Simulation summary

formula, symmetry, functional, real part of the dielectric function at 633 nm, ε″(633 nm)
PtSbS, "Pca2_1, orthorhombic", r2SCAN, 6.0, 19
NiBaGe3, "I4mm, tetragonal", r2SCAN, 3.2, 21
Pt6IrRh5, "Immm, orthorhombic", r2SCAN, -29, 26
PtLa4Te2S, "P2/m, monoclinic", r2SCAN+rVV10, 1.8, 4.5
NiYSb2, "P4/nmm, tetragonal", r2SCAN, -1.1, 9.5
Ba3Cu2Ag4, C2/m, r2SCAN, -6.9, 13
AuAgCs2, "Amm2, orthorhombic", r2SCAN, 3.0, 7.8
IrTm, "Pm-3m, cubic", r2SCAN, -12, 11
Pd4B, "C2/c, monoclinic", r2SCAN, -7.8, 16
Ni2Fe7, "P-3m1, trigonal", r2SCAN, -7.6, 19
Zr2MgN, "R3m, rhombohedral", r2SCAN, 0.50, 15
EuCdSn, P63mc, r2SCAN, 22, 32
VTiH4, "P4/mmm, tetragonal", r2SCAN, -1.8, 18
AgPd3Ca2Sb4, "P-4m2, tetragonal", r2SCAN, -4.3, 6.7
η-carbide-type Zn3Ti3O, -, r2SCAN, 1.1, 18
Au4ScY3, "P4/mmm, tetragonal", r2SCAN, -3.2, 6.0